{"compound": "Sc2Mn3Ir", "space_group": "C2/m", "method": "r²SCAN", "noncollinear stabilization energy relative to the most stable collinear configuration [meV per magnetic atom]": 0.0, "stabilisation energy of non-collinear magnetic order at fixed crystal structure [meV per magnetic atom]": 0.0, "noncoplanar stabilization energy relative to the most stable coplanar or collinear spin configuration [meV per magnetic atom]": 0.0, "energy gain of the lowest magnetic state found (collinear or noncollinear) over the trial's own order [meV per magnetic atom]": 0.0, "m_net per magnetic atom (spins free to rotate) [μB]": 0.77, "magnetisation with non-collinear order allowed [T]": 0.28}
{"compound": "spinel ZnCr2S4", "space_group": "Fd-3m", "method": "r²SCAN", "noncollinear stabilization energy relative to the most stable collinear configuration [meV per magnetic atom]": 0.5, "stabilisation energy of non-collinear magnetic order at fixed crystal structure [meV per magnetic atom]": 0.8, "noncoplanar stabilization energy relative to the most stable coplanar or collinear spin configuration [meV per magnetic atom]": 0.0, "energy gain of the lowest magnetic state found (collinear or noncollinear) over the trial's own order [meV per magnetic atom]": 0.5, "spin-spin angle θij of the nearest noncollinear pair [°]": 60, "m_net per magnetic atom (spins free to rotate) [μB]": 0.00}